compound  case  theory  remark  ¹⁷O A_iso [MHz]  ¹⁷O axial hyperfine parameter b with A∥ = a + 2b [MHz]
alpha-quartz silica  Se on the O site, charge +1, spin 1/2, about C1 symmetry, nucleus: O with 2 Si at 1.58 to 1.62 Å, 3.12 Å from the atom with the most spin  r2SCAN on HSE06 geometries  in a test radical the isotropic part was over 25% off the all-electron value  -3.21  -4.90